Task: estimate the r2SCAN+rVV10 result for ReMoSTe3 (P3m1, trigonal).
Answer: lattice parameter a 3.501 Å, c-axis length 13.47 Å, density 8.097 g cm⁻³ and ⟨d_NN⟩ 2.610 Å